Simulation summary

orthorhombic Mn<sub>5</sub>Ga<sub>6</sub>(0 1 0) surface (Immm, no. 71), 9.2 Å thick by HSE (remark: doubtful: it includes the strain energy of another functional's geometry) -> surface energy 1.05 J/m²